First-principles data

Ca2 O1 Te1 (space group P4/nmm, #129)
functional: DFT-r2SCAN
ω_max: 519 cm^-1
highest long-wavelength LO phonon frequency ωLO: 519 cm^-1
arithmetic mean of the phonon frequencies: 206 cm^-1
equivalent Debye temperature for the first phonon frequency moment: 394 K
largest phonon band gap: 0 cm^-1
zero-point vibrational energy (ZPVE): 38.2 meV per atom